Calculated properties

crystal	system	method	remark	result
wurtzite AlN with Y replacing Al at the 180° domain wall on (10-10)	the zigzag inversion boundary IDB*, at +4% biaxial strain across the polar axis, charge 0, one defect per 94 Å² of wall, wall moving held flat	PBEsol on r²SCAN+rVV10 geometries	not checked against measurements	Eb (wall step through the defect, easier direction) 1.715 eV; ΔE‡ of the domain-wall step through the defect, harder direction 1.926 eV; overall energy barrier for the domain wall to pass the defect, easier direction 1.962 eV; overall activation energy for the domain wall to cross the defect, harder direction 1.972 eV; domain-wall motion barrier without the defect, for the same wall area 1.765 eV
180° domain wall on (21-30) in wurtzite-type AlN containing a N vacancy	an IDB* with a kink every 2½ cells, whose step moves those kinks, at -2% biaxial strain across the polar axis, charge +1, one defect per 81 Å² of wall	HSE06 on r²SCAN+rVV10 geometries	not checked against measurements; uncorrected for its images' field, which can attract the wall	Eb (wall step through the defect, easier direction) 0.749 eV; ΔE‡ of the domain-wall step through the defect, harder direction 0.753 eV; overall energy barrier for the domain wall to pass the defect, easier direction 1.513 eV; overall activation energy for the domain wall to cross the defect, harder direction 1.550 eV
C substituting for O at the 180° domain wall on (010) in ferroelectric orthorhombic (Pca2_1) Hf0.5Zr0.5O2	with the tetragonal pattern reversed and the polar layers in register, which is locally Pbca, cations ordered in planes that alternate along c, charge -2, defect at (0.25, 0.75, 0.25) of the non-polar parent's cell, 3-fold O site, one defect per 53 Å² of wall, wall moving with oxygen crossing the cation plane	PBEsol on r²SCAN+rVV10 geometries	not checked against measurements; uncorrected for its images' field, which can attract the wall	Eb (wall step through the defect, easier direction) 0.681 eV; ΔE‡ of the domain-wall step through the defect, harder direction 0.719 eV; overall energy barrier for the domain wall to pass the defect, easier direction 0.867 eV; overall activation energy for the domain wall to cross the defect, harder direction 0.874 eV
Sc in place of Ti at the 180° domain wall on (100) in tetragonal PbTiO3	with a and b clamped to SrTiO3, charge -1, defect at (0.5, 0.5, 0.5) of the non-polar parent's cell, one defect per 65 Å² of wall, wall moving held flat	HSE06 on r²SCAN+rVV10 geometries	not checked against measurements; uncorrected for its images' field, which can attract the wall; may not be converged with the cell's length	Eb (wall step through the defect, easier direction) 0.238 eV; ΔE‡ of the domain-wall step through the defect, harder direction 0.238 eV; overall energy barrier for the domain wall to pass the defect, easier direction 0.530 eV; overall activation energy for the domain wall to cross the defect, harder direction 0.532 eV
N in place of O at the 180° domain wall on (100) in polar orthorhombic (Pca21) Hf0.5Zr0.5O2	with the tetragonal pattern reversed and the polar layers in register, cations ordered in planes that alternate along c, charge -1, defect at (0.25, 0.25, 0.25) of the non-polar parent's cell, 4-fold O site, one defect per 51 Å² of wall, wall moving with oxygen crossing the cation plane	PBEsol on r²SCAN+rVV10 geometries	not checked against measurements; a lower state, in which the wall leaves or distant rows reverse, isn't counted; uncorrected for its images' field, which can attract the wall	Eb (wall step through the defect, easier direction) 0.036 eV; ΔE‡ of the domain-wall step through the defect, harder direction 0.177 eV
Ta in place of Al at the 180° domain wall on (21-30) in wurtzite AlN	an IDB* with a kink every 2½ cells, whose step moves those kinks, charge +2, one defect per 82 Å² of wall	PBEsol on r²SCAN+rVV10 geometries	not checked against measurements; uncorrected for its images' field, which can attract the wall	Eb (wall step through the defect, easier direction) 0.616 eV; ΔE‡ of the domain-wall step through the defect, harder direction 0.618 eV; overall energy barrier for the domain wall to pass the defect, easier direction 1.047 eV; overall activation energy for the domain wall to cross the defect, harder direction 1.081 eV
wurtzite AlN with Ga replacing Al at the 180° domain wall on (10-10)	the zigzag inversion boundary IDB*, charge 0, one defect per 185 Å² of wall, wall moving held flat	r²SCAN on r²SCAN+rVV10 geometries	not checked against measurements	Eb (wall step through the defect, easier direction) 6.056 eV; ΔE‡ of the domain-wall step through the defect, harder direction 6.076 eV; overall energy barrier for the domain wall to pass the defect, easier direction 6.124 eV; overall activation energy for the domain wall to cross the defect, harder direction 6.126 eV; domain-wall motion barrier without the defect, for the same wall area 6.017 eV
Nb in place of Ti at the 180° domain wall on (100) in tetragonal PbTiO3	with a and b clamped to SrTiO3, charge +1, defect at (0.5, 0.5, 0.5) of the non-polar parent's cell, one defect per 145 Å² of wall, wall moving held flat	HSE06 on r²SCAN+rVV10 geometries	not checked against measurements; uncorrected for its images' field, which can attract the wall; may not be converged with the cell's length	Eb (wall step through the defect, easier direction) 0.902 eV; ΔE‡ of the domain-wall step through the defect, harder direction 0.902 eV; overall energy barrier for the domain wall to pass the defect, easier direction 0.972 eV; overall activation energy for the domain wall to cross the defect, harder direction 0.972 eV
Ca substituting for Hf at the 180° domain wall on (010) in ferroelectric orthorhombic (Pca2_1) Hf0.5Zr0.5O2	with the tetragonal pattern reversed and the polar layers in register, which is locally Pbca, cations ordered in planes that alternate along c, charge -2, defect at (0, 0, 0) of the non-polar parent's cell, one defect per 53 Å² of wall, wall moving with oxygen crossing the cation plane	r²SCAN+rVV10	not checked against measurements; uncorrected for its images' field, which can attract the wall	Eb (wall step through the defect, easier direction) 0.848 eV; ΔE‡ of the domain-wall step through the defect, harder direction 0.907 eV; overall energy barrier for the domain wall to pass the defect, easier direction 0.849 eV; overall activation energy for the domain wall to cross the defect, harder direction 0.915 eV
Si in place of Hf at the 180° domain wall on (110) in polar orthorhombic (Pca21) Hf0.5Zr0.5O2	with the tetragonal pattern reversed and the polar layers in register, cations ordered in planes that alternate along c, charge 0, defect at (0.5, 0.5, 0) of the non-polar parent's cell, one defect per 74 Å² of wall, wall moving with oxygen crossing the cation plane	PBEsol on r²SCAN+rVV10 geometries	not checked against measurements; depends on the cell's width; a well on the path isn't counted	Eb (wall step through the defect, easier direction) 0.269 eV; ΔE‡ of the domain-wall step through the defect, harder direction 0.604 eV; overall energy barrier for the domain wall to pass the defect, easier direction 0.604 eV; overall activation energy for the domain wall to cross the defect, harder direction 0.885 eV
Ce substituting for Hf at the 180° domain wall on (010) in ferroelectric orthorhombic (Pca2_1) Hf0.5Zr0.5O2	with the tetragonal pattern reversed and the polar layers in register, which is locally Pbca, cations ordered in planes that alternate along c, charge 0, defect at (0, 0, 0) of the non-polar parent's cell, one defect per 53 Å² of wall, wall moving with oxygen crossing the cation plane	LDA on r²SCAN+rVV10 geometries	not checked against measurements	Eb (wall step through the defect, easier direction) 0.808 eV; ΔE‡ of the domain-wall step through the defect, harder direction 0.862 eV; overall energy barrier for the domain wall to pass the defect, easier direction 0.851 eV; overall activation energy for the domain wall to cross the defect, harder direction 0.863 eV; domain-wall motion barrier without the defect, for the same wall area 0.766 eV
Y in place of Hf at the head-to-tail 90° domain wall on (011) in polar orthorhombic (Pca21) Hf0.5Zr0.5O2	a twin that exchanges b and c, by the operation (a,c,b), cations ordered in planes that alternate along a, charge -1, defect at (0, 0, 0) of the non-polar parent's cell, one defect per 75 Å² of wall, wall moving with oxygen staying in its cation tetrahedron	HSE06 on r²SCAN+rVV10 geometries	not checked against measurements; the periodic cell distorts the wall's potential step; no true barrier, as the top lies below an end in this method; uncorrected for its images' field, which can attract the wall	Eb (wall step through the defect, easier direction) -0.002 eV; ΔE‡ of the domain-wall step through the defect, harder direction 0.183 eV
wurtzite AlN with B replacing Al at the 180° domain wall on (10-10)	the zigzag inversion boundary IDB*, at -2% biaxial strain across the polar axis, charge 0, one defect per 92 Å² of wall, wall moving held flat	LDA on r²SCAN+rVV10 geometries	not checked against measurements	Eb (wall step through the defect, easier direction) 3.376 eV; ΔE‡ of the domain-wall step through the defect, harder direction 3.462 eV; overall energy barrier for the domain wall to pass the defect, easier direction 3.917 eV; overall activation energy for the domain wall to cross the defect, harder direction 3.917 eV; domain-wall motion barrier without the defect, for the same wall area 3.702 eV
Al substituting for Hf at the 180° domain wall on (010) in ferroelectric orthorhombic (Pca2_1) Hf0.5Zr0.5O2	with the tetragonal pattern kept and the polar layers in register, cations ordered in planes that alternate along c, at -2% biaxial strain across the polar axis, charge -1, defect at (0, 0, 0) of the non-polar parent's cell, one defect per 53 Å² of wall, wall moving with oxygen staying in its cation tetrahedron	r²SCAN+rVV10	not checked against measurements; the periodic cell distorts the wall's potential step; a lower state, in which the wall leaves or distant rows reverse, isn't counted; corrected for a drift in the clean cell's energy; uncorrected for its images' field, which can attract the wall	Eb (wall step through the defect, easier direction) 0.124 eV; ΔE‡ of the domain-wall step through the defect, harder direction 0.325 eV
wurtzite AlN with Si replacing Al at the 180° domain wall on (11-20)	the armchair inversion boundary, charge +1, one defect per 107 Å² of wall, wall moving held flat	HSE06 on r²SCAN+rVV10 geometries	not checked against measurements; uncorrected for its images' field, which can attract the wall	Eb (wall step through the defect, easier direction) 2.624 eV; ΔE‡ of the domain-wall step through the defect, harder direction 2.624 eV; overall energy barrier for the domain wall to pass the defect, easier direction 2.628 eV; overall activation energy for the domain wall to cross the defect, harder direction 2.628 eV
vacancy on the O sublattice at the 180° ferroelectric domain wall on (010) in polar orthorhombic (Pca2₁) HfO2	with the tetragonal pattern reversed and the polar layers in register, which is locally Pbca, charge 0, defect at (0.25, 0.75, 0.25) of the non-polar parent's cell, 3-fold O site, one defect per 53 Å² of wall, wall moving with oxygen crossing the cation plane	HSE06 on r²SCAN+rVV10 geometries	not checked against measurements	Eb (wall step through the defect, easier direction) 0.839 eV; ΔE‡ of the domain-wall step through the defect, harder direction 0.891 eV; overall energy barrier for the domain wall to pass the defect, easier direction 0.971 eV; overall activation energy for the domain wall to cross the defect, harder direction 0.984 eV; domain-wall motion barrier without the defect, for the same wall area 0.930 eV
N in place of O at the 180° domain wall on (010) in polar orthorhombic (Pca21) HfO2	with the tetragonal pattern reversed and the polar layers in register, which is locally Pbca, at +1% biaxial strain across the polar axis, charge -1, defect at (0.25, 0.25, 0.25) of the non-polar parent's cell, 4-fold O site, one defect per 53 Å² of wall, wall moving with oxygen crossing the cation plane	r²SCAN on r²SCAN+rVV10 geometries	not checked against measurements; uncorrected for its images' field, which can attract the wall	Eb (wall step through the defect, easier direction) 0.919 eV; ΔE‡ of the domain-wall step through the defect, harder direction 0.938 eV; overall energy barrier for the domain wall to pass the defect, easier direction 0.989 eV; overall activation energy for the domain wall to cross the defect, harder direction 1.010 eV
Ce substituting for Hf at the 180° domain wall on (100) in ferroelectric orthorhombic (Pca2_1) HfO2	with the tetragonal pattern kept and the polar layers in register, charge 0, defect at (0, 0, 0) of the non-polar parent's cell, one defect per 51 Å² of wall, wall moving with oxygen staying in its cation tetrahedron	r²SCAN on r²SCAN+rVV10 geometries	not checked against measurements; the fixed cell favours places midway through a step; depends on the cell's width	Eb (wall step through the defect, easier direction) 0.063 eV; ΔE‡ of the domain-wall step through the defect, harder direction 0.064 eV; overall energy barrier for the domain wall to pass the defect, easier direction 0.423 eV; overall activation energy for the domain wall to cross the defect, harder direction 0.428 eV
vacancy on the O sublattice at the 180° ferroelectric domain wall on (010) in polar orthorhombic (Pca2₁) ZrO2	with the tetragonal pattern reversed and the polar layers in register, which is locally Pbca, charge +2, defect at (0.25, 0.25, 0.25) of the non-polar parent's cell, 4-fold O site, one defect per 54 Å² of wall, wall moving with oxygen crossing the cation plane	HSE06 on r²SCAN+rVV10 geometries	not checked against measurements; uncorrected for its images' field, which can attract the wall	Eb (wall step through the defect, easier direction) 1.229 eV; ΔE‡ of the domain-wall step through the defect, harder direction 1.316 eV; overall energy barrier for the domain wall to pass the defect, easier direction 1.398 eV; overall activation energy for the domain wall to cross the defect, harder direction 1.400 eV
Hf in place of Zr at the 180° domain wall on (100) in polar orthorhombic (Pca21) ZrO2	with the tetragonal pattern reversed and the polar layers in register, charge 0, defect at (0, 0, 0) of the non-polar parent's cell, one defect per 51 Å² of wall, wall moving with oxygen crossing the cation plane	r²SCAN+rVV10	not checked against measurements	Eb (wall step through the defect, easier direction) 0.096 eV; ΔE‡ of the domain-wall step through the defect, harder direction 0.118 eV; overall energy barrier for the domain wall to pass the defect, easier direction 0.129 eV; overall activation energy for the domain wall to cross the defect, harder direction 0.133 eV; domain-wall motion barrier without the defect, for the same wall area 0.077 eV
wurtzite AlN with Sr replacing Al at the 180° domain wall on (11-20)	the armchair inversion boundary, charge -1, one defect per 107 Å² of wall, wall moving held flat	LDA on r²SCAN+rVV10 geometries	not checked against measurements; uncorrected for its images' field, which can attract the wall	Eb (wall step through the defect, easier direction) 1.822 eV; ΔE‡ of the domain-wall step through the defect, harder direction 1.822 eV; overall energy barrier for the domain wall to pass the defect, easier direction 2.215 eV; overall activation energy for the domain wall to cross the defect, harder direction 2.216 eV
wurtzite AlN with C replacing N at the 180° domain wall on (21-30)	an IDB* with a kink every 2½ cells, whose step moves those kinks, at -2% biaxial strain across the polar axis, charge -1, one defect per 81 Å² of wall	r²SCAN on r²SCAN+rVV10 geometries	not checked against measurements; uncorrected for its images' field, which can attract the wall	Eb (wall step through the defect, easier direction) 1.110 eV; ΔE‡ of the domain-wall step through the defect, harder direction 1.112 eV; overall energy barrier for the domain wall to pass the defect, easier direction 1.376 eV; overall activation energy for the domain wall to cross the defect, harder direction 1.391 eV
La in place of Hf at the 180° domain wall on (010) in polar orthorhombic (Pca21) HfO2	with the tetragonal pattern kept and the polar layers in register, at -1% biaxial strain across the polar axis, charge -1, defect at (0, 0, 0) of the non-polar parent's cell, one defect per 53 Å² of wall, wall moving with oxygen staying in its cation tetrahedron	LDA on r²SCAN+rVV10 geometries	not checked against measurements; the wall slides freely from some places; no true barrier, as the top lies below an end in this method; uncorrected for its images' field, which can attract the wall	Eb (wall step through the defect, easier direction) -0.009 eV; ΔE‡ of the domain-wall step through the defect, harder direction 0.583 eV
wurtzite AlN with Lu replacing Al at the 180° domain wall on (21-30)	an IDB* with a kink every 2½ cells, whose step moves those kinks, charge 0, one defect per 82 Å² of wall	LDA on r²SCAN+rVV10 geometries	not checked against measurements	Eb (wall step through the defect, easier direction) 0.777 eV; ΔE‡ of the domain-wall step through the defect, harder direction 0.799 eV; overall energy barrier for the domain wall to pass the defect, easier direction 1.075 eV; overall activation energy for the domain wall to cross the defect, harder direction 1.104 eV; domain-wall motion barrier without the defect, for the same wall area 0.976 eV
wurtzite AlN with Ce replacing Al at the 180° domain wall on (10-10)	the zigzag inversion boundary IDB*, charge +1, one defect per 93 Å² of wall, wall moving held flat	r²SCAN on r²SCAN+rVV10 geometries	not checked against measurements; uncorrected for its images' field, which can attract the wall	Eb (wall step through the defect, easier direction) 2.869 eV; ΔE‡ of the domain-wall step through the defect, harder direction 2.979 eV; overall energy barrier for the domain wall to pass the defect, easier direction 3.173 eV; overall activation energy for the domain wall to cross the defect, harder direction 3.206 eV
a vacancy of O at the 180° domain wall on (010) in polar orthorhombic (Pca21) Hf0.5Zr0.5O2	with the tetragonal pattern reversed and the polar layers in register, which is locally Pbca, cations ordered in planes that alternate along c, charge +2, defect at (0.25, 0.25, 0.25) of the non-polar parent's cell, 4-fold O site, one defect per 53 Å² of wall, wall moving with oxygen crossing the cation plane	LDA on r²SCAN+rVV10 geometries	not checked against measurements; uncorrected for its images' field, which can attract the wall	Eb (wall step through the defect, easier direction) 1.149 eV; ΔE‡ of the domain-wall step through the defect, harder direction 1.204 eV; overall energy barrier for the domain wall to pass the defect, easier direction 1.195 eV; overall activation energy for the domain wall to cross the defect, harder direction 1.272 eV
oxygen vacancy point defect sitting on the 180° wall between ferroelectric domains, wall plane (100), in the tetragonal phase of BaTiO3	with a and b clamped to SrTiO3, charge +2, defect at (0.5, 0, 0.5) of the non-polar parent's cell, one defect per 65 Å² of wall, wall moving held flat	HSE06 on r²SCAN+rVV10 geometries	not checked against measurements; uncorrected for its images' field, which can attract the wall; may not be converged with the cell's length	Eb (wall step through the defect, easier direction) 0.398 eV; ΔE‡ of the domain-wall step through the defect, harder direction 0.398 eV; overall energy barrier for the domain wall to pass the defect, easier direction 0.416 eV; overall activation energy for the domain wall to cross the defect, harder direction 0.416 eV
Gd in place of Al at the 180° domain wall on (21-30) in wurtzite AlN	an IDB* with a kink every 2½ cells, whose step moves those kinks, charge 0, one defect per 82 Å² of wall	PBEsol on r²SCAN+rVV10 geometries	not checked against measurements	Eb (wall step through the defect, easier direction) 0.720 eV; ΔE‡ of the domain-wall step through the defect, harder direction 0.756 eV; overall energy barrier for the domain wall to pass the defect, easier direction 1.073 eV; overall activation energy for the domain wall to cross the defect, harder direction 1.083 eV; domain-wall motion barrier without the defect, for the same wall area 0.940 eV
Y_Hf + V_O complex at the (110)-plane 180° domain wall in Pca2₁ orthorhombic HfO2	with the tetragonal pattern reversed and the polar layers in register, charge +1, defect at (0, 0, 0) and (0.25, -0.25, 0.25) of the non-polar parent's cell, 3-fold O site, one defect per 73 Å² of wall, wall moving with oxygen crossing the cation plane	r²SCAN+rVV10	not checked against measurements; depends on the cell's width; an upper bound; uncorrected for its images' field, which can attract the wall	Eb (wall step through the defect, easier direction) 0.179 eV; ΔE‡ of the domain-wall step through the defect, harder direction 1.160 eV; overall energy barrier for the domain wall to pass the defect, easier direction 1.339 eV; overall activation energy for the domain wall to cross the defect, harder direction 1.340 eV
Fe_Ti–V_O pair at a (100)-oriented 180° domain wall of tetragonal PbTiO3	with a and b clamped to SrTiO3, charge +1, defect at (0.5, 0.5, 0.5) and (0.5, 0.5, 0) of the non-polar parent's cell, one defect per 65 Å² of wall, wall moving held flat	r²SCAN+rVV10	not checked against measurements; the defect partly reverses its neighbours; uncorrected for its images' field, which can attract the wall	Eb (wall step through the defect, easier direction) 0.188 eV; ΔE‡ of the domain-wall step through the defect, harder direction 0.190 eV; overall energy barrier for the domain wall to pass the defect, easier direction 0.493 eV; overall activation energy for the domain wall to cross the defect, harder direction 0.605 eV
Gd_Hf + V_O complex at the (010)-plane 180° domain wall in Pca2₁ orthorhombic Hf0.5Zr0.5O2	with the tetragonal pattern reversed and the polar layers in register, which is locally Pbca, cations ordered in planes that alternate along c, charge +1, defect at (0, 0, 0) and (0.25, -0.25, 0.25) of the non-polar parent's cell, 3-fold O site, one defect per 53 Å² of wall, wall moving with oxygen crossing the cation plane	LDA on r²SCAN+rVV10 geometries	not checked against measurements; uncorrected for its images' field, which can attract the wall	Eb (wall step through the defect, easier direction) 0.879 eV; ΔE‡ of the domain-wall step through the defect, harder direction 1.021 eV; overall energy barrier for the domain wall to pass the defect, easier direction 0.976 eV; overall activation energy for the domain wall to cross the defect, harder direction 1.021 eV
Sc substituting for Hf at the 180° domain wall on (010) in ferroelectric orthorhombic (Pca2_1) HfO2	with the tetragonal pattern reversed and the polar layers in register, which is locally Pbca, charge -1, defect at (0, 0, 0) of the non-polar parent's cell, one defect per 53 Å² of wall, wall moving with oxygen crossing the cation plane	LDA on r²SCAN+rVV10 geometries	not checked against measurements; uncorrected for its images' field, which can attract the wall	Eb (wall step through the defect, easier direction) 0.899 eV; ΔE‡ of the domain-wall step through the defect, harder direction 0.908 eV; overall energy barrier for the domain wall to pass the defect, easier direction 0.899 eV; overall activation energy for the domain wall to cross the defect, harder direction 0.908 eV